DFT results

hexagonal calcium indium oxide Ca3InO (space group P6_3/mmc) by r2SCAN -> lattice constant a 6.895 Å, lattice constant c 5.801 Å, density 3.491 g/cm³, mean distance to the nearest neighbour 2.592 Å, shortest distance between two atoms 2.378 Å
tetragonal barium chromium nickel arsenide BaCrNiAs2 (space group I-4m2), neutral Cr_As center, supercell of 25 atoms by r2SCAN (remark: doubtful) -> density of states within about 0.4 eV of the Fermi level 0.442 states/eV per atom, spin polarisation near the Fermi level 62.96 %, net spin moment of the cell 16.99 μB, largest spin moment on one atom 4.213 μB
monoclinic intermetallic TiMo8 (space group C2/m), (010) face, film thickness 4.4 Å by HSE06 -> computed band gap 0.00 eV
tetragonal Sr2MnO3F (space group P4/nmm), K_Sr center (next to 5 F and 4 O), x_K = 25% by PBEsol (remark: not the ground state) -> density of states within about 0.4 eV of the Fermi level 0.168 states/eV per atom, spin polarisation near the Fermi level 66.94 %, net spin moment of the cell 6.929 μB, largest spin moment on one atom 2.902 μB
Ge5Si (space group P21), Sn substituting for Ge (site 2 of 5), 1 in 20 by PBE0 -> computed widest gap near the Fermi level 1.088 eV, computed gap between filled and empty levels 1.088 eV
AuSb2F12 (space group P-1), neutral F vacancy (site 2 of 6), 30-atom cell, from the pure elements by r²SCAN+D3(BJ) (remark: doubtful: a label or description may not fit the structure that was computed) -> formation energy 2.72 eV
tetragonal intermetallic FeCo4Ni4 (space group I4/mmm) by r²SCAN+rVV10 -> density of states within about 0.2 eV of the Fermi level 0.967 states/eV per atom, spin polarisation near the Fermi level -72.02 %, largest spin moment on one atom 2.997 μB
Ta2CSb2 (space group R-3m), Zr substituting for Ta, 1 in 14 by PET-OMat-S (machine-learned potential) (remark: doubtful: it includes the strain energy of another functional's geometry) -> substitution energy -0.73 eV
tetragonal intermetallic CaZn3Ga (space group I4mm), Pb_Ga center, 1 in every 5 substituted by AM05 (remark: doubtful: it includes the strain energy of another functional's geometry) -> substitution energy 0.62 eV
tetragonal Pb4SSe2Te (space group P4/mmm), (110) face, film thickness 9.2 Å by r2SCAN -> electron affinity 3.66 eV
orthorhombic intermetallic Cu2Al (space group Cmcm) by MACE-MPA-0 (machine-learned potential) -> formation energy -0.21 eV/atom; vs experiment: Cu2Al (γ): formation enthalpy = -68.9 kJ/mol, or -0.238 eV/atom
monoclinic AuSb2S2 (space group P2_1/m), two-dimensional (2D) nanosheet, layer count 1 by r²SCAN+rVV10 -> formation energy -0.06 eV/atom
tetragonal intermetallic U2Ni2In (space group P4/mbm), (100) face, film thickness 3.7 Å by LDA -> surface energy 1.84 J/m2
trigonal strontium silver copper antimonide SrAgCu2Sb2 (space group P-3m1), Hf_Sr center, 1 in every 4 substituted by vdW-DF-cx (remark: doubtful: it includes the strain energy of another functional's geometry) -> substitution energy 1.72 eV
orthorhombic thallium copper tin selenide Tl2Cu2SnSe4 (space group Fmm2), (110) face, film thickness 16.0 Å by HSE06 -> mean distance to the nearest neighbour 2.601 Å, distance between the film's outermost nuclei 15.36 Å, shortest distance between two atoms 2.380 Å
WO2F2 (space group Cc) by r²SCAN+rVV10 -> mean spacing of the layers 4.143 Å
monoclinic Cu2HgSiS3Se (space group Cm), (010) face, film thickness 3.9 Å by MS0 -> electron affinity 4.33 eV
anatase HfO2 (space group I4_1/amd), (110) face, film thickness 7.0 Å by PET-MAD-S 1.6 (machine-learned potential) -> surface energy 2.01 J/m2
Sn3Se3S, neutral Va_Sn center (next to 1 S and 3 Se) in a sheet, supercell of 28 atoms by HSE06 (remark: doubtful) -> ionization energy 5.19 eV
NaCl-type PuBi by r2SCAN (remark: not the ground state) -> volume 33.9 Å³/atom
TeSe (space group P212121) by PBEsol (remark: doubtful) -> density of states within about 0.4 eV of the Fermi level 0.403 states/eV per atom
monoclinic HfTiSSe3 (space group C2/m), two-dimensional (2D) nanosheet, layer count 1 by r²SCAN+D3(BJ) -> cleavage energy 0.37 J/m2
rhombohedral lead zirconium tin oxide Pb2ZrSnO6 (space group R3) by PBEsol -> mean electronic relative permittivity 6.103, long-wavelength refractive index (mean over directions) 2.470, birefringence (extraordinary less ordinary index) -0.038
trigonal GaAl5As5Sb (space group P3m1), Te_Sb center, 1 in every 4 substituted by HSE06 (remark: doubtful: it includes the strain energy of another functional's geometry) -> substitution energy 0.44 eV
monoclinic titanium tungsten molybdenum carbide Ti2WMoC4 (space group C2/m) by PBEsol -> density of states within about 0.2 eV of the Fermi level 0.326 states/eV per atom
rhombohedral Ge9C (space group R3m), Si_Ge center (site 8 of 9), 1 in every 36 substituted by PET-MAD-S 1.6 (machine-learned potential) -> substitution energy -0.40 eV
tetragonal intermetallic YCu4Zn2 (space group I4/mmm), (100) face, film thickness 6.4 Å by r²SCAN+SOC -> density of states within about 0.2 eV of the Fermi level 0.428 states/eV per atom
trigonal rubidium lithium aluminum fluoride Rb2LiAlF6 (space group P-3m1) by HSE06 -> formation energy -3.31 eV/atom
Pd3S2 (space group R32) by PET-MAD-S 1.6 (machine-learned potential) -> formation energy -0.24 eV/atom
tetragonal yttrium iridium platinum silicide Y2Ir3PtSi4 (space group P-4m2), neutral Pt_Si center (site 3 of 3), 30-atom simulation cell, with respect to the elemental phases by r²SCAN+D3(BJ) -> formation energy 2.21 eV
Pd4Ag2Cu3 (space group C2/m), neutral Ag vacancy, 36-atom cell by r²SCAN+SOC -> density of states within about 0.4 eV of the Fermi level 0.555 states/eV per atom
Sr2CuO2Cl2 (space group I4/mmm), neutral Sr vacancy, 35-atom cell, from the pure elements by MACE-MPA-0 (machine-learned potential) -> formation energy 6.25 eV